With DFT-HSE06, we obtain for Ba<sub>2</sub>ZrS<sub>2</sub>Te<sub>2</sub> in I4/mmm a lattice parameter a of 5.027 Å and a cell parameter along the c axis of 17.48 Å. With DFT-r2SCAN, we obtain for Zr4PtAg in P4/mmm a lattice parameter a of 3.333 Å, a cell parameter along the c axis of 11.18 Å, a D<sub>calc</sub> of 8.931 g/cm3, an average nearest-neighbor distance of 2.952 Å and a shortest nearest-neighbor distance of 2.885 Å. Calculations on MoSi<sub>2</sub> (molybdenum disilicide) in Pnma with DFT-r2SCAN yield a lattice parameter a of 6.050 Å, a unit cell dimension b of 3.333 Å and a cell parameter along the c axis of 8.376 Å. With DFT-r2SCAN, we obtain for ZrTi3Au4 in P4mm a lattice parameter a of 4.790 Å and a cell parameter along the c axis of 6.152 Å. Calculations on Pd substituting for Cu (site 1 of 4) in PtAg3Cu4 in Pmm2 (6.25% Pd) with DFT-r2SCAN yield a lattice parameter a of 3.917 Å, a unit cell dimension b of 3.946 Å, a cell parameter along the c axis of 7.410 Å, a ⟨d⟩ from the doped site to its 12 NNs of 2.716 Å and a lattice volume change on a per-atom basis of 0.887 %. With DFT-HSE06, we obtain for substitutional Se on the Nb site (Se<sub>Nb</sub>) in ilmenite-type lithium niobate (1 out of 8) a lattice parameter a of 5.186 Å, a cell parameter along the c axis of 14.39 Å, a ⟨d⟩ from the doped site to its 6 NNs of 1.999 Å and a lattice volume change on a per-atom basis of 0.207 %. Calculations on substitutional In on the Cu site (In<sub>Cu</sub>) in CuBC<sub>4</sub>N<sub>4</sub> (copper(I) tetracyanoborate) in P-43m (1 out of 4) with DFT-r2SCAN yield a lattice parameter a of 5.433 Å, a ⟨d⟩ from the doped site to its 4 NNs of 2.071 Å and a lattice volume change on a per-atom basis of 2.665 %. With DFT-r2SCAN, we obtain for Ga<sub>2</sub>Al<sub>3</sub>P<sub>4</sub>Sb in Imm2 a lattice parameter a of 3.963 Å, a unit cell dimension b of 3.963 Å and a cell parameter along the c axis of 28.01 Å. With DFT-r2SCAN, we obtain for Se substituting for As (site 1 of 3) in Ga3Al5As3Sb5 in Cm (1 in 9) a lattice parameter a of 7.365 Å, a unit cell dimension b of 4.249 Å and a cell parameter along the c axis of 27.68 Å. Calculations on substitutional Mn on the Cu site (Mn<sub>Cu</sub>) (site 1 of 3) in Co<sub>3</sub>AgCu<sub>3</sub> in P6<sub>3</sub>mc (16.7% Mn substitution) with DFT-PBEsol yield a lattice parameter a of 2.542 Å, a cell parameter along the c axis of 29.25 Å, a ⟨d⟩ from the doped site to its 12 NNs of 2.486 Å and a lattice volume change on a per-atom basis of -0.946 %. With DFT-r2SCAN, we obtain for substitutional In on the Au site (In<sub>Au</sub>) (site 1 of 2) in Ba<sub>8</sub>RhAu<sub>4</sub> in R-3m (1 out of 8) a lattice parameter a of 9.416 Å, a cell parameter along the c axis of 22.75 Å, a ⟨d⟩ from the doped site to its 6 NNs of 3.622 Å and a lattice volume change on a per-atom basis of 2.433 %. Calculations on substitutional La on the Nb site (La<sub>Nb</sub>) (12-fold site) in Nb<sub>5</sub>Te<sub>4</sub> in I4/m (1 out of 15) with DFT-r2SCAN yield a lattice parameter a of 10.54 Å, a cell parameter along the c axis of 3.673 Å, a ⟨d⟩ from the doped site to its 12 NNs of 3.117 Å and a lattice volume change on a per-atom basis of 2.074 %. Calculations on substitutional Te on the B site (Te<sub>B</sub>) in Pt<sub>2</sub>B in P6<sub>3</sub>/mmc (1 out of 8) with DFT-r2SCAN yield a lattice parameter a of 3.083 Å, a cell parameter along the c axis of 10.09 Å, a ⟨d⟩ from the doped site to its 6 NNs of 2.480 Å and a lattice volume change on a per-atom basis of 8.192 %. With DFT-r2SCAN, we obtain for NbW2Mo3 in Cmmm a lattice parameter a of 4.502 Å, a unit cell dimension b of 9.554 Å, a cell parameter along the c axis of 4.481 Å, a D<sub>calc</sub> of 12.89 g/cm3, an average nearest-neighbor distance of 2.740 Å and a shortest nearest-neighbor distance of 2.731 Å. Calculations on Mn substituting for Ru (site 3 of 3) in Ru6RhAl7 in P4/mmm (8.33% Mn) with DFT-PBEsol yield a lattice parameter a of 2.974 Å, a cell parameter along the c axis of 20.84 Å, a ⟨d⟩ from the doped site to its 8 NNs of 2.598 Å and a lattice volume change on a per-atom basis of 0.011 %. With DFT-r2SCAN, we obtain for FeAl in Pm-3m a lattice parameter a of 2.849 Å. Experiment gives it a = 2.903 Å (CsCl type).